DFT results

1. orthorhombic iodine in Cmce, #64: GLLB-SC orientationally averaged effective hole mass (harmonic average) 0.296 m0
2. HfWO5 in Pm, +2% biaxial strain in the (001) plane, other dimensions held: PBEsol orientationally averaged effective hole mass (harmonic average) 2.351 m0, total energy per atom referenced to zero strain 13.37 meV atom⁻¹, average of the two in-plane principal stresses (tension taken as positive) 8.459 GPa